Simulation summary

1. Rh4Fe in R-3m: rMS-RPBEl density of states within about 0.2 eV of the Fermi energy 1.163 states/eV per atom, spin polarization near the Fermi level -10.22 %, largest atomic spin magnetic moment 2.857 μ_B
2. MnTaSe3 in P21/m: rMS-RPBEl density of states within about 0.2 eV of the Fermi energy 0.495 states/eV per atom, largest atomic spin magnetic moment 3.696 μ_B
3. Nb3VMoC5 in Cm: DFT-r2SCAN density of states within about 0.2 eV of the Fermi energy 0.449 states/eV per atom
4. TaRuPt4 in F-43m: DFT-r2SCAN (remark: doubtful) density of states within about 0.2 eV of the Fermi energy 0.616 states/eV per atom